## Zn3Cd2MgSe6 (#8)
DFT (PBEsol) results
min. optical phonon freq. at Γ (imag. as negative): 37.69 cm-1

## Zn4BeSe2Te3 (#8)
DFT (r2SCAN) results
volume per atom: 24.9 Å^3/atom

## SnPdAg (#38), lattice parameters set to AgInSn values
SCAN+rVV10 results
electronic DOS in a window of about ±0.2 eV centered on the Fermi energy: 0.386 states/eV per atom
Fermi-surface average of vF: 7.551 10⁵ m/s

## Al2InN3 (#156), ε_[0001] = -3%, uniaxial
DFT (r2SCAN) results
volume per atom: 11.9 Å^3/atom

## Ir2BaSb2 (#139)
rVV10 results
formation energy: -0.44 eV atom⁻¹

## B2NP (#115), pressure: 2 GPa
DFT (r2SCAN) results
remark: without LO-TO splitting
highest optical phonon frequency at Γ: 928 cm-1

## Rb2ZrCl2Br4 (C2/m), +1% uniaxial strain along [010]
TASK results
calculated smallest valence-to-conduction band gap at the same k-point: 3.943 eV

## InRb2CsBr3Cl (#6), (001)-plane biaxial strain: +0.8%
SevenNet-l3i5 (machine-learned potential) results
energy relative to the unstrained structure: 0.177 meV per atom
⟨σ∥⟩ (tension positive): 0.078 GPa

## Pd2NiTi3Ge3 (#38), +4.5% [100] uniaxial strain, lateral dimensions fixed
r2SCAN+SOC results
electronic DOS in a window of about ±0.2 eV centered on the Fermi energy: 0.569 states/eV per atom
energy relative to the unstrained structure: 20.63 meV per atom
uniaxial stress (tension positive): 9.566 GPa

## Rh2W3Ta (#65)
hybrid DFT (HSE06) results
electronic DOS in a window of about ±0.2 eV centered on the Fermi energy: 0.432 states/eV per atom

## rhombohedral perovskite GaLaO3
hybrid DFT (HSE06) results
calculated smallest valence-to-conduction band gap at the same k-point: 5.633 eV
expt.: GaLaO3 (orthorhombic perovskite, Pnma): band gap = 4.4 eV

## M-fergusonite NbLuO4, +2.4% [100] uniaxial strain, lateral dimensions fixed
r2SCAN+D3(BJ)-ATM results
mean high-frequency relative permittivity: 4.559
mean long-wavelength refractive index: 2.135

## InY5N6 (#10), (010)-plane biaxial strain: +2.4%
PET-OMat-S (machine-learned potential) results
remark: without LO-TO splitting
highest optical phonon frequency at Γ: 531 cm-1

## Cs2RbZn3H9 (R-3m)
r2SCAN+rVV10 results
formation energy: -0.11 eV atom⁻¹

## GaSc5N6 (#47)
DD-RSH-CAM results
calculated smallest valence-to-conduction band gap at the same k-point: 1.529 eV

## Ag2BaAs4 (#70), lattice parameters set to BaAg2P4 values
DFT (LDA) results
electronic DOS in a window of about ±0.4 eV centered on the Fermi energy: 0.150 states/eV per atom

## half-Heusler ZrIrAs (F-43m)
DFT (r2SCAN) results
bulk modulus B0: 171 GPa

## As4O7 (P-1)
hybrid DFT (HSE06) results
remark: without LO-TO splitting
highest optical phonon frequency at Γ: 890 cm-1

## MoW4Nb3 (#123)
PET-OMat-S (machine-learned potential) results
remark: without LO-TO splitting
highest optical phonon frequency at Γ: 264 cm-1

## Zn2La4O (#139)
DFT (PBEsol) results
remark: without LO-TO splitting
highest optical phonon frequency at Γ: 340 cm-1

## MoTi5 (#65)
hybrid DFT (HSE06) results
volume per atom: 16.9 Å^3/atom

## Au2Mo3Ta (#38)
EAM (force field) results
remark: doubtful: it relaxed to a cell whose proportions differ from the given one's by over 8%
volume per atom: 16.8 Å^3/atom

## Lu4N3 (I4/mmm)
r2SCAN+SOC results
calculated band gap: 0.00 eV

## Zr2SSeTe2 (#156), ε_[11-20] = -0.5%, uniaxial
rVV10 results
remark: without LO-TO splitting
highest optical phonon frequency at Γ: 275 cm-1